{"formula": "α-cristobalite SiO2(101) with 4.9 single silanols per nm²", "case": "band of the O-H stretch of OH bonded to Hf and Si (one mode per cell) at the reacting site before the step O-HfCl2(OH)* + H2O → O-HfCl(OH)2* + HCl (earlier: HfCl4 binds at O-H and loses Cl as HCl, then H2O replaces the grafted group's Cl with OH, releasing HCl), 1.6 nm² cell", "xc": "PBEsol", "remark": "not checked against measurements; rough, from few k-points", "infrared intensity per cell, sum of the two in-plane polarizations [km/mol]": 170}